First-principles data

La$_{2}$PtAl (space group R3m, #160) was studied in MACE-MPA-0 (machine-learned potential), where its bulk modulus equals 51 GPa.
A neutral Ru-on-Ta antisite in TaRuRh2 (space group P4/mmm) (32-atom cell) was studied in HSE06, where its density of states within about 0.4 eV of the Fermi level equals 0.485 states/eV per atom.
TiNb$_{2}$Ru$_{3}$ (space group P-3m1, #164) was studied in r²SCAN+D3(BJ), where its formation energy equals -0.4 eV per atom.
InAgGa$_{2}$S$_{4}$ (space group I4/m, #87) was studied in r²SCAN, where its median energy of the optical transitions equals 4.426 eV and its energy of mixing from InGaS2 and AgGaS2 in the I4/mcm structure equals 24.39 meV/atom.
Nb2MoSe4Te2 (space group P3m1) was studied in r²SCAN+rVV10 (remark: doubtful: a missing or small moment may come from starting with too little spin, or none), where its largest spin moment on one atom equals 0.000 μB.
U$_{2}$CrN$_{3}$ (space group Immm, #71) was studied in GGA-PBEsol, where its volume equals 12 Å³ per atom.
Ti$_{4}$Mo$_{3}$(010) (space group Cm, #8) (4.7 Å thin film) was studied in HSE06, where its calculated band gap equals 0.0 eV.
A sheet of 2H-NbTe2 (space group P63/mmc) (2 layers) was studied in rVV10, where its work function equals 5.2 eV.